Formula; Symmetry; Theory; Atomic volume [Å3/atom]
Tl₂Cr₂SnS₆; P-31m; DFT (r2SCAN); 23.6
ordered HfGe₀.₅Si₀.₅; Amm2; DFT (r2SCAN); 17.4
Li₄Zn₂SnGe; P-4m2; DFT (r2SCAN); 15.6
Hf₄SiC₂S; P-6m2; DFT (r2SCAN); 15.2